Within r2SCAN+rVV10, the reaction O-H* + WF6 → O-WF5* + HF (first ligand exchange) on amorphous InGaZnO$_{4}$ surface bearing 6.9 OH groups per nm² (A = 1.16 nm² per surface cell) (remark: one patch of a glass that a learned potential made; other bonds change too) is found to have a TS distance between the H and F atoms that become bonded of 1.03 Å, a TS distance between the W and O atoms that become bonded of 1.78 Å, a TS bond length of the O–H bond that is cleaved of 1.37 Å, a TS bond length of the W–F bond that is cleaved of 2.54 Å and a lower bound on ν$_{imag}$ at the transition state of 96 cm-1.